Simulation summary

Compound & Space group & Case & Method & Remark & Highest stable charge [e] \\
\hline
ferroelectric orthorhombic hafnium oxide & - & (Sr$_{Hf}$–Al$_{Hf}$) defect complex & HSE06 & the host may rearrange around Al_Hf–Sr_Hf(+3); shallow levels aren't counted & 3 \\
HZO & Pc, No. 7 & (Y$_{Zr}$–Sc$_{Hf}$) defect complex, ordered alloy & HSE06 & the host may rearrange around Sc_Hf–Y_Zr(+2); shallow levels aren't counted & 2 \\